DFT-PBE gives AgCu₅Sn₂ (Pm) an atomic volume of 15.5 A^3/atom.